First-principles data

Mn2SiO4 [Pnma, orthorhombic] was studied in MS2, where its v_L equals 6.78 km s⁻¹, its transverse sound velocity equals 3.38 km s⁻¹ and its Debye temperature equals 497 K. When Mn2SiO4 (Pnma) is measured, the longitudinal speed of sound is 6.988 km/s (olivine, single crystal, 298 K, Hill average of single-crystal constants, resonance), the transverse speed of sound is 3.634 km/s (300 K, isotropic average, from elastic constants) and the Debye temperature is 535.2 K (olivine, single crystal, 298 K, from elastic constants, Hill average of single-crystal constants, resonance).

Within revPBE+D3, CdSiP2 [I-42d, tetragonal] is found to have a v_L of 5.77 km s⁻¹, a transverse sound velocity of 3.05 km s⁻¹ and a Debye temperature of 368 K. As measured, CdSiP2 (I-42d) has a Debye temperature of 282 K (chalcopyrite).

hcp Os was studied in revTPSS, where its v_L equals 6.03 km s⁻¹, its transverse sound velocity equals 3.57 km s⁻¹ and its Debye temperature equals 490 K. In experiments on it, the longitudinal speed of sound is 5750 m/s (polycrystal, 293 K), the transverse speed of sound is 3340 m/s (hcp) and the Debye temperature is 500 K (hexagonal).

LiH [Fm-3m] was studied in optB88-vdW, where its v_L equals 10.6 km s⁻¹, its transverse sound velocity equals 7.20 km s⁻¹ and its Debye temperature equals 1163 K. Experiment gives it a longitudinal speed of sound of 10.05 km/s (polycrystal, 298 K, 7Li isotope, ultrasound), a transverse speed of sound of 6.75 km/s (polycrystal, 298 K, 7Li isotope, ultrasound) and a Debye temperature of 1190 K (calorimetric, 7Li isotope, low-temperature value).